Simulation summary

## Nb at the coincidence interface of Mo(110) with β-Si3N4(0001), one solute atom per 1.05 nm², matched at 15:2 surface cells, rotated by 19.5°, Si3N4 strained by 3.6% and 1.5%
r2SCAN results
remark: this method missed its lab check; an idealized interface, with no sites tried inside the Si3N4; includes a transfer of charge that parted faces wouldn't have
ΔW_sep per solute atom (Rice-Wang), solute on the Si3N4 fracture surface, negative for embrittlement: 0.53 eV
shift in the work of separation per unit interface area due to segregation, for cleavage leaving the solute on Si3N4: 0.08 J m-2

## Mn at the Σ7 symmetric tilt grain boundary with [0001] tilt axis and (21-30) boundary plane in hcp Ru, areal solute density 1/0.61 nm⁻²
RPBE results
remark: only its sign in r2SCAN was checked against measurements; the host has moments that may be an artifact
Rice-Wang change in work of separation per solute atom, solute at its most stable site on either fracture surface (negative if embrittling): -0.44 eV

## H segregant at the N-terminated Mo(110)/TiN(111) coincidence interface, one solute per 0.98 nm² of interface, lattice-matched at 14:13 surface cells with a 0.8° twist, mismatch strain of 0.2% and -2.7% taken up by TiN
RPBE results
remark: the same calculation in r2SCAN missed its lab check; an idealized interface, with no sites tried inside the TiN; the fracture surfaces are metastable
ΔW_sep per solute atom (Rice-Wang), solute on the TiN fracture surface, negative for embrittlement: -1.27 eV

## N in the Σ5 (001) twist grain boundary of FCC Rh, areal solute density 1/0.72 nm⁻²
PBEsol results
remark: only its sign in r2SCAN was checked against measurements
Rice-Wang change in work of separation per solute atom, solute at its most stable site on either fracture surface (negative if embrittling): -1.55 eV

## fcc Al Σ3(112)[1-10] symmetrical tilt grain boundary with Si solute, areal solute density 1/0.78 nm⁻²
PBEsol results
remark: only its sign in r2SCAN was checked against measurements
Rice-Wang ΔW_sep per solute, no solute migration to a better surface site after cleavage (< 0 embrittling): 0.09 eV

## S substituting for Si at the coincidence interface of tetragonal WSi2(110) with Ti-terminated TiN(111), one solute atom per 0.71 nm², matched at 4:9 surface cells, rotated by 0.2°, TiN strained by 1.2% and 0.4%
RPBE results
remark: the same calculation in r2SCAN missed its lab check; an idealized interface, with no sites tried inside the TiN; the conductor would break within itself first
ΔW_sep per solute atom (Rice-Wang), solute on the WSi2 fracture surface, negative for embrittlement: -1.48 eV

## Mn segregated at the Σ9 (114)[1-10] symmetric tilt grain boundary in bcc Mo, areal solute density 1/0.84 nm⁻²
r2SCAN results
remark: only its sign was checked against measurements
Rice-Wang ΔW_sep per solute, no solute migration to a better surface site after cleavage (< 0 embrittling): -0.48 eV
segregation-induced change in ideal work of fracture per unit area, solute staying at its as-cleaved site: -0.09 J m-2

## P substituting for Al at the (211) twin boundary in θ-CuAl2, one solute atom per 0.74 nm²
RPBE results
remark: not checked against measurements; a lower, rearranged form isn't counted
Rice-Wang change in work of separation per solute atom, solute at its most stable site on either fracture surface (negative if embrittling): -0.51 eV

## interstitial H at the Σ7 (321)[-111] symmetric tilt grain boundary in CsCl-type NiAl, areal solute density 1/0.92 nm⁻²
PBEsol results
remark: not checked against measurements
Rice-Wang change in work of separation per solute atom, solute at its most stable site on either fracture surface (negative if embrittling): -0.61 eV

## S on Si sites at the (211) twin boundary in C11b MoSi2, areal solute density 1/0.85 nm⁻²
RPBE results
remark: not checked against measurements
Rice-Wang change in work of separation per solute atom, solute at its most stable site on either fracture surface (negative if embrittling): -1.64 eV

## Pb segregated at the Σ9 (221)[1-10] symmetric tilt grain boundary in fcc Au, areal solute density 1/0.77 nm⁻²
r2SCAN results
remark: only its sign was checked against measurements
Rice-Wang change in work of separation per solute atom, solute at its most stable site on either fracture surface (negative if embrittling): -0.96 eV
solute-induced change in work of separation, with the solute at its most stable site on either fracture surface: -0.20 J m-2

## Mn substituting for Co at the Σ11 (113)[1-10] symmetric tilt grain boundary in fluorite CoSi2, one solute atom per 0.94 nm²
r2SCAN results
remark: not checked against measurements; the fracture surfaces are metastable; the host has moments that may be an artifact
Rice-Wang ΔW_sep per solute, no solute migration to a better surface site after cleavage (< 0 embrittling): -0.43 eV
segregation-induced change in ideal work of fracture per unit area, solute staying at its as-cleaved site: -0.07 J m-2
ΔE_seg,surf vs substitutional site in bulk CoSi2, as-cleaved solute position, negative if bound: -1.53 eV